Calculated properties

Compound & Symmetry & Case & Theory & Cubic force at classical thermal amplitudes (% of harmonic) & Four-phonon percentage of the total scattering rate of heat-carrying phonons & Coherence contribution to lattice thermal conductivity in percent \\
\hline
orthorhombic SnMn$_2$PbO$_8$ & Cmmm, no. 65 & at T = 300 K & r2SCAN+U & 14 & 7 & 2 \\